| Crystal | Space group | Method | Result |
|---|---|---|---|
| Hf2V2CN2 | Imm2 | r2SCAN meta-GGA | density 10.08 g/cc; average nearest-neighbor distance 2.080 angstrom; a-axis lattice constant 4.222 angstrom; unit cell dimension b 4.463 angstrom; lattice constant c 8.726 angstrom; mean radius of the first coordination shell around the vanadium site 2.131 angstrom |
| CuPO2 | I-42d | r2SCAN meta-GGA | enthalpy of formation -0.33 eV per atom |